DFT results

CoPtO₃ in No. 148 was studied in r²SCAN+U, where its largest atomic magnetic moment equals 2.55 Bohr magnetons, its μ0M equals 0.00 T and its energy by which FM order is favored over the best competing order equals -5 meV per magnetic atom.
Within r²SCAN, Ru₂Ga₂Ge₆Te₃ in No. 187 is found to have a formation energy of -0.06 eV/atom.
AgIn(SeO₄)₂ in No. 12 was studied in Boltzmann equation in r²SCAN, where its relative coherence contribution to the lattice thermal conductivity at 300 K (BTE, r2SCAN) equals 27.09 %, its ratio of κL in the most conductive direction to that in the least conductive at 300 K (Boltzmann transport, r²SCAN) equals 2.45, its r2SCAN BTE phonon thermal conductivity κph in the direction of poorest heat conduction at 300 K equals 0.68 W m⁻¹ K⁻¹, its mean phonon Γ/ω at 300 K (r2SCAN BTE) equals 6.05 % and its orientation-averaged phonon thermal conductivity at 300 K from r²SCAN Boltzmann transport calculations equals 1.13 W m⁻¹ K⁻¹.
YCrB₄ in No. 55 was studied in r²SCAN+rVV10, where its net spin moment equals 0.00 Bohr magnetons per atom.
Within GGA-PBEsol, HfSnO4 in Cmmm is found to have a theoretical density of 8.09 g/cm^3 and a ΔE vs. competing phases of 33 meV atom⁻¹.
SiO₂ in No. 86 was studied in r²SCAN, where its shear modulus of elasticity equals 90 GPa and its elastic modulus (E) equals 219 GPa. In the lab, SiO2 (amorphous) shows a shear modulus of 30 GPa (quartz fiber). In the lab, SiO2 (amorphous, silica glass) shows a Young's modulus of 76 GPa.
LaCuZnAs₂ in No. 156 was studied in r²SCAN, where its theoretical density equals 6.56 g/cm^3, its ΔE vs. competing phases equals 2 meV atom⁻¹ and its atomization energy per atom equals 3.86 eV/atom.
SrPb₂SeS₂ in No. 71 was studied in r²SCAN+rVV10, where its shear modulus of elasticity equals 30 GPa and its elastic modulus (E) equals 76 GPa.
BeZnSn₂As₄ in No. 82 was studied in r²SCAN, where its volume per atom equals 23.7 Å³ per atom.
Within r²SCAN, from the Fermi surface, Y₃AlN₂ in No. 194 is found to have an average Drude plasma frequency of 3.65 eV.
NaGa3N3H in P3m1 was studied in HSE, where its calculated min. direct gap equals 1.96 eV, its theoretical density equals 4.88 g/cm^3 and its ΔE vs. competing phases equals 39 meV atom⁻¹.
Dy₆SbO₁₂ in No. 148 was studied in Meep, on r²SCAN with the gap of HSE06, where its polarization extinction ratio (PER) of the wire grid at 193 nm equals 5.3 dB and its wire-grid transmittance T at λ = 193 nm equals 70 %.